{"formula": "coincidence interface of Mo(110) with Ta-terminated WC-type TaN(0001)", "case": "surface cell ratio 15:14, misorientation 0.4°, ε1 = 1.4% and ε2 = -0.7% in TaN", "xc": "RPBE", "remark": "the same calculation in r2SCAN missed its lab check; an idealized interface", "work of adhesion of the interface [J m⁻²]": 5.08}
{"formula": "NiSi(010) (MnP-type) / TiN(111) (rock-salt, 7 atomic layers, Ti-terminated) / NiSi(010) (MnP-type) stack", "case": "layers given from bottom to top, coincidence supercell of 4:15:4 surface cells, strain ≤ 3.7%, close-packed directions rotated by 5° then 5° from one crystal to the next", "xc": "RPBE", "remark": "the same calculation in r2SCAN missed its lab check; an idealized interface", "W_ad between TiN and the overlying NiSi [J m⁻²]": 3.58}
{"formula": "fcc Cu(111)/CsCl-type IrAl(110) interface", "case": "from bottom to top, interface supercell of 12:5 surface cells, strain no more than 1.7%, close-packed rows 5° off those of the crystal before", "xc": "GGA-PBEsol", "remark": "the same calculation in r2SCAN missed its lab check; an idealized interface", "adhesion work of IrAl atop Cu [J m⁻²]": 3.31}
{"formula": "metal/barrier/metal stack of fcc Rh(111), 4 atomic planes of NaCl-structure ZrN(001), and fcc Rh(111)", "case": "layers given from bottom to top, coincidence supercell of 5:3:5 surface cells, strain ≤ 1.6%, close-packed directions rotated by 14° then 14° from one crystal to the next, both leads in the same orientation", "xc": "r²SCAN", "remark": "this method missed its lab check; an idealized interface; it has moments that may be an artifact", "work of adhesion W_ad of the interface between ZrN and the top Rh layer [J m⁻²]": 2.82}
{"formula": "MnP-type NiSi(010) / Si-terminated fluorite NiSi2(111) junction", "case": "from bottom to top, interface supercell of 4:9 surface cells, strain no more than 1.7%, close-packed rows 13° off those of the crystal before", "xc": "RPBE", "remark": "the same calculation in r2SCAN missed its lab check; an idealized interface", "work of adhesion of NiSi₂ on NiSi [J m⁻²]": 1.64}
{"formula": "hcp Ru(0001) / one sheet of graphene / CsCl-type NiAl(110) junction", "case": "bottom→top, matched at 15:18:8 surface cells, ≤ 2.6% strain, relative twists 18° then 19° between adjacent close-packed rows, zigzag edge direction of the sheet", "xc": "vdW-DF-cx", "remark": "the same calculation in r2SCAN missed its lab check; an idealized interface; a lower structure may exist", "work of adhesion (between the lower Ru and the graphene) [J/m²]": 0.79, "work of adhesion (between the graphene and the upper NiAl) [J/m²]": 0.53}
{"formula": "the coincidence interface of B20 CoSi(001) with bcc Ta(110)", "case": "matched at 6:15 surface cells, rotated by 1°, Ta strained by 2.7% and -3.2%", "xc": "RPBE", "remark": "the same calculation in r2SCAN missed its lab check; an idealized interface; the interface was relaxed in a higher electronic state; its electronic or magnetic state is unsure", "work of adhesion of the interface [J m⁻²]": 3.34}
{"formula": "W(110)/Ru₂Al₃(110) interface (bcc W, Os₂Al₃-type Ru₂Al₃)", "case": "from bottom to top, interface supercell of 13:3 surface cells, strain no more than 2%, close-packed rows 1° off those of the crystal before", "xc": "RPBE", "remark": "the same calculation in r2SCAN missed its lab check; an idealized interface", "adhesion work of Ru₂Al₃ atop W [J m⁻²]": 3.81}
{"formula": "Al-terminated θ-CuAl2(110) / 6 atomic planes of rock-salt TiN(001) / Al-terminated θ-CuAl2(110) junction", "case": "layers given from bottom to top, coincidence supercell of 5:12:5 surface cells, strain ≤ 2.8%, close-packed directions rotated by 16° then 16° from one crystal to the next", "xc": "RPBE", "remark": "the same calculation in r2SCAN missed its lab check; an idealized interface; a lower structure may exist", "W_ad between TiN and the overlying CuAl₂ [J m⁻²]": 0.71}
{"formula": "interface between bcc Mo(110) and C40-type VSi₂(0001)", "case": "from bottom to top, interface supercell of 10:4 surface cells, strain no more than 0.8%, close-packed rows 4° off those of the crystal before", "xc": "RPBE", "remark": "the same calculation in r2SCAN missed its lab check; an idealized interface", "adhesion work of VSi₂ atop Mo [J m⁻²]": 3.80}
{"formula": "coherent interface of Cu(111) with two sheets of h-BN", "case": "surface cell ratio 1:1, misorientation 0°, ε1 = 0.7% and ε2 = 0.7% in BN", "xc": "r²SCAN", "remark": "this method missed its lab check; an idealized interface", "work of adhesion of the interface [J m⁻²]": 0.15}
{"formula": "RuAl(110) (CsCl-type) / TiN(111) (rock-salt, 7 atomic layers, N-terminated) / RuAl(110) (CsCl-type) stack", "case": "layers given from bottom to top, coincidence supercell of 6:10:6 surface cells, strain ≤ 1.6%, close-packed directions rotated by 19° then 19° from one crystal to the next", "xc": "GGA-PBEsol", "remark": "the same calculation in r2SCAN missed its lab check; an idealized interface", "W_ad between TiN and the overlying RuAl [J m⁻²]": 3.34}
{"formula": "coincidence interface of Al(111) with N-terminated TiN(111)", "case": "surface cell ratio 13:12, misorientation 16.1°, ε1 = -1.7% and ε2 = -1.7% in TiN", "xc": "r²SCAN+rVV10", "remark": "the same calculation in r2SCAN missed its lab check; an idealized interface; the clean interface may be only metastable", "work of adhesion of the interface [J m⁻²]": 4.43, "ideal work of separation, with no transfer of interfacial atoms between the faces [J m⁻²]": 4.82}
{"formula": "the bcc W(001) / 4 atomic planes of rock-salt TiN(001) / bcc W(001) junction", "case": "listed from the bottom up, strained by up to 2.9%, close-packed rows parallel", "xc": "GGA-PBEsol", "remark": "the same calculation in r2SCAN missed its lab check; an idealized interface", "work of adhesion W_ad of the interface between TiN and the top W layer [J m⁻²]": 5.66}
{"formula": "hcp-Ru/rock-salt-TaN/hcp-Ru stack with (0001) electrodes and an 11-atomic-layer, Ta-terminated TaN(111) barrier", "case": "layers given from bottom to top, coincidence supercell of 4:3:4 surface cells, strain ≤ 0.3%, close-packed directions rotated by 30° then 30° from one crystal to the next", "xc": "RPBE", "remark": "the same calculation in r2SCAN missed its lab check; an idealized interface", "work of adhesion W_ad of the interface between TaN and the top Ru layer [J m⁻²]": 5.07}
{"formula": "coincidence interface of Ru(0001) with N-terminated wurtzite AlN(000-1)", "case": "surface cell ratio 4:3, misorientation 30°, ε1 = 0.5% and ε2 = 0.5% in AlN", "xc": "r²SCAN", "remark": "this method missed its lab check; an idealized interface", "work of adhesion of the interface [J m⁻²]": 3.52}